Simulation summary

[DFT-PBEsol] IrRuMnNb (110) surface [F-43m], 8.7 Å thick layer: surface energy σ = 2.50 J/m2
[vdW-DF3-opt1] WTa₅ (101) surface [P4/mmm], 12.4 Å thick layer (remark: doubtful: it includes the strain energy of another functional's geometry): surface energy σ = 3.10 J/m2